Within r2SCAN meta-GGA, Mo2SiP (space group Pmn21) is found to have a volumetric mass density of 7.114 g/cm^3, a nearest-neighbor distance averaged over all atoms of 2.486 angstrom, an a of 3.197 angstrom, a lattice constant b of 5.671 angstrom, a unit-cell parameter c of 6.462 angstrom and a mean distance between the silicon site and the 8 closest atoms of 2.572 angstrom.

Al3CuAgNiZr3 (space group P-6) was studied in r2SCAN meta-GGA, where its volumetric mass density equals 6.345 g/cm^3, its nearest-neighbor distance averaged over all atoms equals 2.598 angstrom, its a equals 6.630 angstrom, its unit-cell parameter c equals 4.019 angstrom and its mean distance between the silver site and the 9 closest atoms equals 2.804 angstrom.

NaTlCaS2 (space group C2/m) was studied in r2SCAN meta-GGA, where its volumetric mass density equals 4.265 g/cm^3, its nearest-neighbor distance averaged over all atoms equals 2.791 angstrom, its a equals 15.35 angstrom, its lattice constant b equals 4.791 angstrom, its unit-cell parameter c equals 8.228 angstrom and its interaxial angle β in the conventional cell equals 121.4 degrees.

Within DFT (PBEsol), BaSrPtI (space group P21/m) is found to have a volumetric mass density of 6.762 g/cm^3, a nearest-neighbor distance averaged over all atoms of 3.167 angstrom, an a of 6.379 angstrom, a lattice constant b of 4.551 angstrom, a unit-cell parameter c of 9.386 angstrom and an interaxial angle β in the conventional cell of 99.67 degrees.

Within r2SCAN meta-GGA, AlAg4 (space group C2/m) is found to have a volumetric mass density of 9.072 g/cm^3, a nearest-neighbor distance averaged over all atoms of 2.821 angstrom, an a of 8.894 angstrom, a lattice constant b of 4.119 angstrom, a unit-cell parameter c of 6.266 angstrom and an interaxial angle β in the conventional cell of 133.0 degrees.

IrKS2 (space group R3m) was studied in r2SCAN meta-GGA, where its volumetric mass density equals 6.062 g/cm^3, its nearest-neighbor distance averaged over all atoms equals 2.583 angstrom, its a equals 3.698 angstrom, its unit-cell parameter c equals 20.50 angstrom and its mean distance between the potassium site and the 16 closest atoms equals 3.522 angstrom.

Within r2SCAN meta-GGA, Zr2GeN (space group P63/mmc) is found to have a volumetric mass density of 7.043 g/cm^3, a nearest-neighbor distance averaged over all atoms of 2.421 angstrom, an a of 3.291 angstrom, a unit-cell parameter c of 13.53 angstrom and a mean distance between the zirconium site and the 3 closest atoms of 2.278 angstrom.

As measured, C (R-3m) has a = 2.46, c = 10.1 Å (graphite, rhombohedral (β), hexagonal axes). As measured, C (hexagonal diamond (lonsdaleite, 2H), P63/mmc) has a density of 3.52 g/cm³ (theoretical density from lattice constants). Within r²SCAN+rVV10, 3R graphite (C) is found to have a volumetric mass density of 2.283 g/cm^3, a nearest-neighbor distance averaged over all atoms of 1.419 angstrom, an a of 2.457 angstrom, a unit-cell parameter c of 10.02 angstrom and a closest interatomic contact involving carbon of 1.419 angstrom.

Within r2SCAN meta-GGA, Al2Cd2ZnSe6 (space group P1) is found to have a volumetric mass density of 4.668 g/cm^3, a nearest-neighbor distance averaged over all atoms of 2.430 angstrom, an a of 7.132 angstrom, a lattice constant b of 7.145 angstrom, a unit-cell parameter c of 7.736 angstrom and an average distance from Zn to its 4 nearest neighbors of 2.465 angstrom.

Within rVV10, AtF3 (space group Cmcm) is found to have a volumetric mass density of 6.239 g/cm^3, a nearest-neighbor distance averaged over all atoms of 2.139 angstrom, an a of 5.278 angstrom, a lattice constant b of 7.671 angstrom, a unit-cell parameter c of 7.020 angstrom and an average distance from the F site to its first coordination shell of 2.223 angstrom.

CuMn3 (space group Pm-3m) was studied in DFT (PBEsol), where its volumetric mass density equals 8.975 g/cm^3, its nearest-neighbor distance averaged over all atoms equals 2.463 angstrom, its a equals 3.483 angstrom and its mean distance between the copper site and the 12 closest atoms equals 2.463 angstrom.

Experimentally, MgS (Fm-3m) at ambient pressure has a density of 2.68 g/cm³ (pycnometry). MgS (space group P42/mnm) (at 6 GPa) was studied in r2SCAN meta-GGA, where its volumetric mass density equals 2.853 g/cm^3, its nearest-neighbor distance averaged over all atoms equals 2.541 angstrom, its distance from sulfur to the closest atom in its first coordination shell equals 2.541 angstrom, its maximum first-shell bond length around sulfur equals 2.541 angstrom and its relative volume variation equals -30.28 %.